Calculated properties

r²SCAN+rVV10 predicts that an Cu adatom at a close-packed step on Cu(100) with Al at alternate step-edge sites (remark: this method missed its lab check on metal adatoms; the added element's arrangement is assumed) has an energy change on adsorbing a free atom at the step's foot (negative if bound) of -3.844 eV.